DFT results

| Compound | Case | Functional | Remark | Result |
|---|---|---|---|---|
| surface step AlH(CH$_3$)$_2$Cl* + ScCl$_2$* → Al(CH$_3$)$_2$Cl* + ScHCl$_2$* on the Al/Sc-terminated (111) face of Al$_3$Sc | - | harmonic transition-state theory on r2SCAN+rVV10//rev-vdW-DF2 | the same calculation in rev-vdW-DF2 missed its lab check on barriers; the barrier may be too low, as DFT didn't follow the whole path; a lower minimum lies just before the saddle | log10 of the forward rate constant in s⁻¹ at 200 °C, per site at unit coverages 13.0; log10 of the forward rate constant in s⁻¹ at 300 °C, per site at unit coverages 13.1; log10 of the forward rate constant in s⁻¹ at 400 °C, per site at unit coverages 13.1 |
| reaction CpH* → (Cp)* + H* on Al-terminated θ-CuAl2(001) | - | harmonic transition-state theory on rev-vdW-DF2 | this method missed its lab check on barriers | log10(k$_1$/s⁻¹), forward step, T = 200 °C 3.8; log10(k$_1$/s⁻¹), forward step, T = 300 °C 5.5; log10(k$_1$/s⁻¹), forward step, T = 400 °C 6.7; log10 of the reverse rate constant in s⁻¹ at 300 °C, per site at unit coverages 6.5; reactive sticking coefficient at 300 °C (log10) -0.1 |
| reaction Ti(C2H5)CpCl2* → TiCpCl2* + C2H5* on Al-terminated γ-TiAl(110) | - | harmonic transition-state theory on RPBE//rev-vdW-DF2 | may include the slab's own magnetism; the program warned about an electronic state; the barrier may be far too high, as the path may not begin at the reactant's lowest pose | log10(k$_1$/s⁻¹), forward step, T = 200 °C 3.6; log10(k$_1$/s⁻¹), forward step, T = 300 °C 5.4; log10(k$_1$/s⁻¹), forward step, T = 400 °C 6.6; log10 of the reverse rate constant in s⁻¹ at 300 °C, per site at unit coverages -3.7 |
| *Ti(NH)I$_3$ + *H → *Ti(NH)I$_2$ + *HI on the mixed N/Ti-terminated TiN(100) surface | - | harmonic transition-state theory on r2SCAN+rVV10//rev-vdW-DF2 | the same calculation in rev-vdW-DF2 missed its lab check on barriers; only an estimate, as no saddle converged | log10 of the forward rate constant in s⁻¹ at 200 °C, per site at unit coverages -6.7; log10 of the forward rate constant in s⁻¹ at 300 °C, per site at unit coverages -3.2; log10 of the forward rate constant in s⁻¹ at 400 °C, per site at unit coverages -0.8; log10 of the reverse rate constant in s⁻¹ at 300 °C, per site at unit coverages 12.5 |
| conversion of RhCl₃* + SiCl₃* to RhCl₂* + SiCl₄* on the Si-terminated (011) slab of RhSi in the MnP structure (unit cell with b < a < c) | - | harmonic transition-state theory on RPBE//rev-vdW-DF2 | further bonds break past the saddle | log10 of the forward rate constant in s⁻¹ at 200 °C, per site at unit coverages 0.4; log10 of the forward rate constant in s⁻¹ at 300 °C, per site at unit coverages 2.6; log10 of the forward rate constant in s⁻¹ at 400 °C, per site at unit coverages 4.1; log10 of the reverse rate constant in s⁻¹ at 300 °C, per site at unit coverages 3.2 |
| scission of surface-bound Al(C$_2$H$_5$)Cl into surface-bound AlCl and C$_2$H$_5$ on the Al/Rh termination of RhAl(110) | - | harmonic transition-state theory on RPBE//rev-vdW-DF2 | - | log10(k$_1$/s⁻¹), forward step, T = 200 °C 5.3; log10(k$_1$/s⁻¹), forward step, T = 300 °C 6.5; log10(k$_1$/s⁻¹), forward step, T = 400 °C 7.4; log10 of the reverse rate constant in s⁻¹ at 300 °C, per site at unit coverages 7.4 |
| the reaction SiH3CH3* → SiH2CH3* + H* on Si-terminated CoSi2(111) | - | harmonic transition-state theory on RPBE//rev-vdW-DF2 | the reactant is unbound in this method, so this means little | log10(k$_1$/s⁻¹), forward step, T = 200 °C 6.5; log10(k$_1$/s⁻¹), forward step, T = 300 °C 7.4; log10(k$_1$/s⁻¹), forward step, T = 400 °C 8.1 |
| reaction cyclo[C(C(C)(CH2))CHCHC(CO)CHCH]* → cyclo[C(CC)CHCHC(CO)CHCH]* + CH2* on Ru(10-11) | - | harmonic transition-state theory on rev-vdW-DF2 | this method missed its lab check on barriers | log10(k$_1$/s⁻¹), forward step, T = 200 °C 3.8; log10(k$_1$/s⁻¹), forward step, T = 300 °C 5.5; log10(k$_1$/s⁻¹), forward step, T = 400 °C 6.7; log10 of the reverse rate constant in s⁻¹ at 300 °C, per site at unit coverages 5.3 |
| the reaction Ir(EtCp)* → Ir(cyclo[C(CHCH3)CHCHCHCH])* + H* on Ir(211) | - | harmonic transition-state theory on optB88-vdW//rev-vdW-DF2 | the same calculation in rev-vdW-DF2 missed its lab check on barriers | log10(k$_1$/s⁻¹), forward step, T = 200 °C 7.0; log10(k$_1$/s⁻¹), forward step, T = 300 °C 8.1; log10(k$_1$/s⁻¹), forward step, T = 400 °C 8.8; log10 of the reverse rate constant in s⁻¹ at 300 °C, per site at unit coverages 0.7 |
| *SiCl$_2$I$_2$ → *SiClI$_2$ + *Cl on t-WSi$_2$(112) (tetragonal phase, Si-terminated) | - | harmonic transition-state theory on optB88-vdW//rev-vdW-DF2 | the same calculation in rev-vdW-DF2 missed its lab check on barriers; an adsorbate has partly split; further bonds break past the saddle | log10(k$_1$/s⁻¹), forward step, T = 200 °C 4.2; log10(k$_1$/s⁻¹), forward step, T = 300 °C 5.7; log10(k$_1$/s⁻¹), forward step, T = 400 °C 6.8 |
| surface decomposition of CH$_3$C(CH$_2$)(CH$_3$)N* to CH$_3$C(CH$_2$)CH$_3$* + N* on the Si termination of Mo$_5$Si$_3$(110) | - | harmonic transition-state theory on optB88-vdW//rev-vdW-DF2 | the same calculation in rev-vdW-DF2 missed its lab check on barriers | log10(k$_1$/s⁻¹), forward step, T = 200 °C 4.3; log10(k$_1$/s⁻¹), forward step, T = 300 °C 6.0; log10(k$_1$/s⁻¹), forward step, T = 400 °C 7.2; log10 of the reverse rate constant in s⁻¹ at 300 °C, per site at unit coverages 2.8 |
| the reaction CH3OH* → CH2OH* + H* on Si-terminated NiSi2(111) | - | harmonic transition-state theory on rev-vdW-DF2 | this method missed its lab check on barriers | log10(k$_1$/s⁻¹), forward step, T = 200 °C -3.7; log10(k$_1$/s⁻¹), forward step, T = 300 °C -0.8; log10(k$_1$/s⁻¹), forward step, T = 400 °C 1.2; log10 of the reverse rate constant in s⁻¹ at 300 °C, per site at unit coverages -2.7; reactive sticking coefficient at 300 °C (log10) -13.2 |
| reaction MoH(NH3)Cp2* → MoH(NH2)Cp2* + H* on Mo/N-terminated β-Mo2N(001) | - | harmonic transition-state theory on RPBE//rev-vdW-DF2 | - | log10(k$_1$/s⁻¹), forward step, T = 200 °C 2.8; log10(k$_1$/s⁻¹), forward step, T = 300 °C 4.4; log10(k$_1$/s⁻¹), forward step, T = 400 °C 5.5; log10 of the reverse rate constant in s⁻¹ at 300 °C, per site at unit coverages -4.9 |
| CH$_2$OH* → CH$_2$* + OH* on Ni-terminated δ-Ni$_2$Si(100) (lattice parameters b < a < c) | - | harmonic transition-state theory on rev-vdW-DF2 | this method missed its lab check on barriers | log10(k$_1$/s⁻¹), forward step, T = 200 °C 8.2; log10(k$_1$/s⁻¹), forward step, T = 300 °C 9.1; log10(k$_1$/s⁻¹), forward step, T = 400 °C 9.8; log10 of the reverse rate constant in s⁻¹ at 300 °C, per site at unit coverages 2.3 |
| reaction TiCpCl3* → Ti(cyclo[CCHCHCHCH])Cl3* + H* on Si-terminated C54-TiSi2(111) precovered with 8.8 Cl per nm² | cell cross-section 1.36 nm^2 | harmonic transition-state theory on rev-vdW-DF2 | this method missed its lab check on clean surfaces' barriers; the surface itself rearranges; the layer rearranges into a lower form than its reference; the barrier may be too high, as the path starts above the reactants' lowest state; counts from the reactant's rearranged layer; the top may be too high, as its layer is in a higher form than the reactant's; the search may have missed a lower arrangement of the layer; may include a further rebuilding of the surface; may be too fast, as any rise to the separated fragments isn't counted | log10(k$_1$/s⁻¹), forward step, T = 200 °C -12.7; log10(k$_1$/s⁻¹), forward step, T = 300 °C -8.3; log10(k$_1$/s⁻¹), forward step, T = 400 °C -5.2 |
| reaction CH$_3$CHC(O)CHCHCHC* + O* → CH$_2$CHC(O)CHCHCHC* + OH* on the Rh(111) surface | - | harmonic transition-state theory on rev-vdW-DF2 | this method missed its lab check on barriers; the barrier may be too low, as DFT didn't follow the whole path | log10 of the forward rate constant in s⁻¹ at 200 °C, per site at unit coverages 1.3; log10 of the forward rate constant in s⁻¹ at 300 °C, per site at unit coverages 3.3; log10 of the forward rate constant in s⁻¹ at 400 °C, per site at unit coverages 4.7; log10 of the reverse rate constant in s⁻¹ at 300 °C, per site at unit coverages 4.6 |
| surface step TiBr$_4$* + AlH$_2$* → AlH$_2$Br* + TiBr$_3$* on the aluminum-terminated (110) face of Al$_3$Ti | - | harmonic transition-state theory on RPBE//rev-vdW-DF2 | the program warned about an electronic state | log10 of the forward rate constant in s⁻¹ at 200 °C, per site at unit coverages 10.5; log10 of the forward rate constant in s⁻¹ at 300 °C, per site at unit coverages 10.9; log10 of the forward rate constant in s⁻¹ at 400 °C, per site at unit coverages 11.2; log10 of the reverse rate constant in s⁻¹ at 300 °C, per site at unit coverages 8.5 |
| reaction of adsorbed MoBr with adsorbed H to give adsorbed Mo and adsorbed HBr on the (110) surface of molybdenum | - | harmonic transition-state theory on RPBE//rev-vdW-DF2 | only an estimate, as no saddle converged | log10 of the forward rate constant in s⁻¹ at 200 °C, per site at unit coverages -10.3; log10 of the forward rate constant in s⁻¹ at 300 °C, per site at unit coverages -6.0; log10 of the forward rate constant in s⁻¹ at 400 °C, per site at unit coverages -3.0 |
| NCCHO* dissociation to CHCN* + O* at the (111) surface of copper | - | harmonic transition-state theory on r2SCAN+rVV10//rev-vdW-DF2 | the same calculation in rev-vdW-DF2 missed its lab check on barriers | log10(k$_1$/s⁻¹), forward step, T = 200 °C 0.9; log10(k$_1$/s⁻¹), forward step, T = 300 °C 2.9; log10(k$_1$/s⁻¹), forward step, T = 400 °C 4.3; log10 of the reverse rate constant in s⁻¹ at 300 °C, per site at unit coverages 0.5; reactive sticking coefficient at 300 °C (log10) -4.6 |
| SiH$_3$Cl* ⟶ SiH$_3$* + Cl* at the Si-terminated (011) facet of PtSi (lattice constants b < a < c) | - | harmonic transition-state theory on RPBE//rev-vdW-DF2 | the reactant is unbound in this method, so this means little | log10(k$_1$/s⁻¹), forward step, T = 200 °C 4.5; log10(k$_1$/s⁻¹), forward step, T = 300 °C 5.7; log10(k$_1$/s⁻¹), forward step, T = 400 °C 6.6 |
| CH$_3$NH* → CH$_3$N* + H* on Ni/Si-terminated NiSi(111) | - | harmonic transition-state theory on optB88-vdW//rev-vdW-DF2 | the same calculation in rev-vdW-DF2 missed its lab check on barriers | log10(k$_1$/s⁻¹), forward step, T = 200 °C 5.3; log10(k$_1$/s⁻¹), forward step, T = 300 °C 6.4; log10(k$_1$/s⁻¹), forward step, T = 400 °C 7.3; log10 of the reverse rate constant in s⁻¹ at 300 °C, per site at unit coverages 3.7 |
| the reaction CH3NH2* → CH2NH2* + H* on N-terminated ε-TaN(10-11) | - | harmonic transition-state theory on optB88-vdW//rev-vdW-DF2 | the same calculation in rev-vdW-DF2 missed its lab check on barriers | log10(k$_1$/s⁻¹), forward step, T = 200 °C 3.3; log10(k$_1$/s⁻¹), forward step, T = 300 °C 4.9; log10(k$_1$/s⁻¹), forward step, T = 400 °C 6.0; log10 of the reverse rate constant in s⁻¹ at 300 °C, per site at unit coverages -0.9; reactive sticking coefficient at 300 °C (log10) 0.0 |
| H-elimination step cyclo[CCH$_2$CH$_2$CHCHCHCH$_2$CH]* → cyclo[CCCH$_2$CH$_2$CHCHCHCH$_2$]* + H* on an IrAl(110) slab with Al/Ir termination | - | harmonic transition-state theory on rev-vdW-DF2 | this method missed its lab check on barriers | log10(k$_1$/s⁻¹), forward step, T = 200 °C 13.0; log10(k$_1$/s⁻¹), forward step, T = 300 °C 13.1; log10(k$_1$/s⁻¹), forward step, T = 400 °C 13.1; log10 of the reverse rate constant in s⁻¹ at 300 °C, per site at unit coverages 6.3 |
| reaction Ni(tmeda)Cl2* + BH2* → Ni(tmeda)Cl* + BH2Cl* on Ni(111) | tmeda: tetramethylethylenediamine | harmonic transition-state theory on r2SCAN+rVV10//rev-vdW-DF2 | the same calculation in rev-vdW-DF2 missed its lab check on barriers; the path may rise further; the barrier may be far too high, as the path may not begin at the reactant's lowest pose; only an estimate, as no saddle converged | log10 of the forward rate constant in s⁻¹ at 200 °C, per site at unit coverages 9.1; log10 of the forward rate constant in s⁻¹ at 300 °C, per site at unit coverages 9.7; log10 of the forward rate constant in s⁻¹ at 400 °C, per site at unit coverages 10.0; log10 of the reverse rate constant in s⁻¹ at 300 °C, per site at unit coverages 4.1 |